hexagonal BaAl2O4 (P6_3), V_O defect, 6c (0.18, 0.68, 0.74) by r2SCAN with HSE06 band edges (remark: further charges may be stable) -> emission width at 300 K (hole capture at charge +1) 0.84 eV
SrFe2Al10 (Cmcm) by DFT (r2SCAN) (remark: With all its spins parallel, the crystal lies 6.8 meV per spin above this order in r2SCAN, which is far less than in the model. So its spins don't follow the model, and none of these values can be relied on) -> Curie Weiss temperature 46 K
CaCoN (P4/mmm) by r2SCAN shifted to the HSE06 gap -> direct absorption at 589 nm 27 per μm
Mg2Ag3Au2 (C2/m) by DFT (r2SCAN) -> field gradient Vzz (Au) 5.74 ×10²¹ V/m², field gradient's asymmetry (Au) 0.61
SrBi2Ta2O9 (100) [Cmc2_1]/BaI2 (100) [Pnma] by r2SCAN+rVV10 -> work of separation 0.41 J/m²
normal spinel Mg2TiO4 (Fd-3m), Nb_Ti defect, under the most favorable growth conditions for the defect by r2SCAN with HSE06 band edges -> formation energy with Fermi level at valence band top (charge +1) -3.84 eV, formation energy with Fermi level at valence band top (charge 0) 1.30 eV, formation energy with Fermi level at valence band top (charge -1) 7.16 eV
Sn2Sb2Te4S (P-3m1), holes by HSE06 + SOC -> highest power factor over relaxation time (with a coefficient of at least 100 microvolt per K, 300 K) 15 ×10¹⁰ W/(m K² s)
La4GaN2 (Cmcm) by DFT (r2SCAN) -> volume 23.8 Å³/atom
SrAlF5 (P2_1/c), F_i defect, under the most favorable growth conditions for the defect by r2SCAN with HSE06 band edges -> formation energy with Fermi level in mid gap -0.24 eV
TiFePd14 (P4/mmm) by r2SCAN + SOC -> magnetic anisotropy constant -0.15 MJ/m³, magnetic anisotropy energy -0.22 meV per magnetic atom
Ba5TaN4F2 (Amm2) by hybrid DFT (HSE06) -> computed band gap 0.94 eV
LaAuGe3 (Cmcm) by DFT (r2SCAN) -> quadrupole coupling size (Au) 93.7 MHz, highest NQR line (Au) 46.8 MHz
1L Bi2Te3 contacted by IrTe2 by r2SCAN+rVV10 with HSE06 band edges (remark: this method failed a lab check: a barrier's change between two contacts, against spectra) -> electron barrier -0.403 eV, hole barrier 0.84 eV
Fe4Rh (R-3m) by r2SCAN + SOC -> magnetic anisotropy energy -0.021 meV per magnetic atom
LaS on Si(111) by r2SCAN with HSE06 band edges (remark: this method failed its lab check) -> electron barrier 0.49 eV, hole barrier 0.63 eV
Mg4Sb2O9 (P-3c1), W_Sb defect, under the most favorable growth conditions for the defect by r2SCAN with HSE06 band edges (remark: further charges may be stable) -> formation energy with Fermi level in mid gap -0.53 eV
CrCoP2 (Pmc2_1) by r2SCAN + SOC -> magnetic anisotropy constant 0.037 MJ/m³, magnetic anisotropy energy 0.011 meV per magnetic atom
LaFePdSi2 (I-4m2) by DFT (r2SCAN) -> Neel temperature 403 K, mean field temperature 563 K, Curie Weiss temperature -135 K, magnon bandwidth 150 meV, fastest magnon speed 50 km/s
Fe-B-Hf metallic glass (12 at.% B and 8 at.% Hf, balance Fe) by DFT (r2SCAN) (remark: a learned potential made the glass; the density missed its lab check) -> mean coordination by solid-angle shells 12.230, mean bond length by solid-angle shells 2.559 Å
Ta2Pt3Se8 (Pbam), F on Se's site, site 4h at 0.07 0.37 0.5 by hybrid DFT (HSE06) -> transition level above valence band (+1/0) 0.71 eV, transition level below conduction band (+1/0) 0.46 eV, transition level above valence band (0/-1) 1.12 eV, transition level below conduction band (0/-1) 0.05 eV
NaSr2AmTi4O12 (P-42m) by hybrid DFT (HSE06) -> computed least direct gap 3.00 eV
Ca2CoIrN2 (Pmmm), 193Ir Mössbauer effect by DFT (r2SCAN) -> quadrupole splitting (Ir) -8.93 mm/s, field gradient Vzz (Ir) -57.9 ×10²¹ V/m², field gradient's asymmetry (Ir) 0.03
Ca6Ga2Ge (Immm) by DFT (r2SCAN) -> net moment 0.00 μB/atom
Bi2SiO5 (Cmc21), Sm on Bi's site, in the growth that favours it most by r2SCAN with HSE06 band edges (remark: further charges may be stable) -> formation energy with Fermi level in mid gap 0.35 eV
SrIr2Si2 (Fddd) by DFT (r2SCAN) -> quadrupole coupling size (Ir) 160 MHz, highest NQR line (Ir) 82.4 MHz
Au3TaTe4 (P-43m), 197Au Mössbauer spectrum by r2SCAN+rVV10 -> quadrupole splitting (Au) -1.35 mm/s, field gradient Vzz (Au) -12.8 ×10²¹ V/m², field gradient's asymmetry (Au) 0.00
amorphous La2O3, Ag on La's site by hybrid DFT (HSE06) (remark: this method missed its lab check; a learned potential made the glass) -> standard deviation over sites of the vertical level above valence band (charge -1 to 0) 0.28 eV, standard deviation over sites of the vertical level above valence band (charge -1 to -2) 0.42 eV, standard deviation over sites of the vertical level above valence band (charge -2 to -1) 0.22 eV
VRhAs (P-62m) by r2SCAN + SOC -> orbital moments (spins along a, V) -0.004 μB, orbital moments (spins along [120], V) -0.004 μB
BP (111)B [F-43m] on a V2O5 (001) [P2_1/m] substrate by r2SCAN+rVV10 with HSE06 band edges -> valence offset (film less substrate) 2.08 eV, conduction offset (film less substrate) 1.20 eV
AgCuF6 (P312) by DFT (r2SCAN) -> rms displacement at 298 K (Ag, c) 0.068 Å, rms displacement at 298 K (Ag, perpendicular to c) 0.075 Å, rms displacement at 298 K (Cu, c) 0.071 Å, rms displacement at 298 K (Cu, perpendicular to c) 0.076 Å, rms displacement at 298 K (F, c) 0.108 Å, rms displacement at 298 K (F, perpendicular to c) 0.104 Å
a-GeTe (atomic ratio Ge:Te = 50:50) by r2SCAN with HSE06's shift (remark: a learned potential made the glass; this method failed a lab check: Tauc gap, between like materials) -> computed Tauc gap 0.384 eV
TaSe2 (Fmm2) by DFT (r2SCAN) -> Neel temperature 99 K, mean field temperature 249 K, Curie Weiss temperature 93 K, magnon bandwidth 216 meV